First-principles data

DFT-r2SCAN predicts that an ordered alloy with Pb on 1 of 16 Mo sites in Mo (Im-3m) (neutral Mo15Pb cell of symmetry Pm-3m) (remark: good to about 1 Å³) has a volume change per Pb atom (from the pure host) of 6.6 Å³.